Calculations on F on O's site in amorphous In-Ga-Zn oxide (In:Ga:Zn = 3:1:1) (at an O site originally bonded to Ga at 1.85 Å, Ga at 1.95 Å, In at 2.16 Å) with HISS (remark: a learned potential made the glass; not checked against measurements; one site in one model) yield a transition level ε(+1/−1) measured down from the CBM of -1.36 eV.

With ωB97X-D3(BJ), we obtain for the gas-phase ligand exchange MoCl5 + SiH(CH3)3 → MoHCl4 + SiCl(CH3)3 a newly formed Mo–H bond distance in product 1 of 1.64 Å, a Mayer bond order of the new Mo-H bond in the first product of 0.92, a Hirshfeld charge of Mo in the first product of 0.61 e, a r(Si–Cl) for the bond formed in the second product of 2.08 Å, a BO_Mayer(Si–Cl) of the new bond in product 2 of 1.09 and a q(Si) (Hirshfeld, second product) of 0.39 e.

With r2SCAN+rVV10, we obtain for Gd-substituted AlN in the layered hexagonal phase, kept flat, with Gd at 33.3% cation-site occupancy (epitaxial constraint: wurtzite-phase (0001), biaxial strain -1%, single quasirandom configuration, Al32Gd16N48) an effective coordination number of Al of 3.4, an average bond length of Al of 1.841 Å, an effective coordination number of Gd of 4.0, an average bond length of Gd of 2.221 Å, an effective coordination number of N of 2.7 and an average bond length of N of 1.869 Å.

With HSE06 on r2SCAN geometries, we obtain for an O atom (bonded to 2 In, 1 Ga and 1 Zn; 3.88 Å from the defect) at an O vacancy holding one H (charge +1; as H on metal; the missing O was bonded to 2 In and 1 Zn; nearest metals Zn at 1.9 Å, In at 2.1 Å, In at 2.3 Å, Ga at 3.2 Å and Ga at 3.3 Å) in non-crystalline InGaZnO4 formed by cooling at 270 kelvin per picosecond (remark: such values missed their lab check; a learned potential made the glass) a ¹⁷O QCC (C_Q) of 1.83 MHz.

With r2SCAN on HSE06 geometries, we obtain for an arsenic substitutional on silicon complexed with a vacancy on the oxygen sublattice in low quartz (SiO2) (charge 0, spin 1/2, about C1 symmetry, nucleus: Si with 3 O at 1.62 to 1.63 Å, with the most spin) (remark: the isotropic part lacks core polarization) an isotropic hyperfine interaction with the ²⁹Si nucleus of -1019 MHz and an anisotropic part b of the silicon-29 hyperfine interaction (where A∥ = a + 2b) of -48.5 MHz.

With r2SCAN-D4/SMD//B3LYP-D4 with no outer waters, we obtain for the aqueous conversion of [Fe(NO3)(OH)(H2O)4]⁺ (octahedral, sextet, ligand bound by 1 O) to [Fe(NO3)(OH)(H2O)4]⁺ (pentagonal bipyramidal, sextet, ligand bound by 2 O) (ligand, in any protonation state: nitrate) (remark: not checked against measurements; a structure keeps a stray imaginary mode) a ΔG°(25 °C) of -5.7 kJ mol⁻¹.

Calculations on polar o-ZrO2 with 6.25% of the cations replaced by Ti ((001) epitaxial film, biaxial strain of +1%, alloy modelled by one Zr30Ti2O64 SQS, spatially uniform switching where the spacer layers turn polar and the polar layers turn into spacers) with LDA (remark: not checked against measurements) yield a polarization switching barrier of 24.0 meV per formula unit, an energy of the switched state relative to the initial state, with the dopant sites unchanged of 0.0 meV per formula unit and a spontaneous polarisation along c, taken as half the switched charge of 52.6 μC cm⁻².

With CCSD(T)//ωB97X-D3(BJ), we obtain for gaseous NEt (name: ethylnitrene) (remark: spin-contaminated) an adiabatic electron affinity (AEA) of 0.21 eV.